Computed values

compound; symmetry; system; functional; remark; result
Ge3 In1; I4/mmm; -; RPA@r²SCAN; doubtful: the cell and its end members may not have kept one structure; mixing enthalpy (reference states: In and Ge, both in space group I4/mmm) 23.21 meV per atom
Cs1 Se2 Te1 Tl1 (010); C2/m; 8.1 Å thick film; PBEsol; -; surface formation energy 0.2 J m-2
full-Heusler Co₂FeSi; -; Fe-site Pt, 25% Pt doping; optB86b-vdW; -; "DOS within ~0.4 eV of EF 0.899 states/eV per atom; near-EF spin polarization -55.02 %; total magnetization of the cell 17.51 μ_B; highest spin magnetic moment among all atomic sites 2.726 μ_B"
Al6 Nb4 Rh1 Ru1; P3̄m1; -; PET-MAD-S 1.6 (machine-learned potential); -; bulk modulus B0 169 GPa
Mo9 W1; P4/mmm; -; r²SCAN+SOC; doubtful; DOS within ~0.2 eV of EF 0.576 states/eV per atom
Ca1 Fe1 N1 P1; P4/nmm; Ca-site Zr, 1 out of 8; optB88-vdW; -; DOS within ~0.4 eV of EF 0.440 states/eV per atom
Bi1 Cu4 Sn3; Pmm2; Bi-site Sb, 1 out of 4; r2SCAN; -; substitutional energy -0.3 eV
4H-NbSe₂; P6̄m2; Se-site As (site 4 of 4), 1 out of 24; r²SCAN+D3(BJ); -; substitutional energy 1.7 eV
Pt3 S5 Se1; -; Pt-site Al (next to 6 S) in a sheet, 1 out of 9; PBEsol; -; substitutional energy -0.7 eV
Fe5 Pd7; C2/m; -; r2SCAN; -; minimum atomic pair distance r_min 2.544 Å
As1 Hf1 P1 Zr1 (112̄0); P6̄m2; 5.5 Å thick film; HSE06; doubtful: it includes the strain energy of another functional's geometry; surface formation energy 1.7 J m-2
C7 Nb2 Ta4 Ti1; Cm; neutral Nb monovacancy (site 1 of 2), 42-atom supercell, referenced to the pure elements; optB88-vdW; doubtful: it includes the strain energy of another functional's geometry; ΔEf 3.7 eV